Computed values

Al_Ti substitutional defect in the TiN(001)/m-HfO2(010)/TiN(001) heterostructure with 7.5 O/nm² in excess, at interface 1 in the electrode's terminating plane, bound to 5 N + 1 O, defect density 9.4×10¹³ per cm²
functional: DFT-r2SCAN
remark: one site in one model; not checked against measurements
formation energy at the electrode's Fermi level (against fcc Al and hcp Ti): 1.55 eV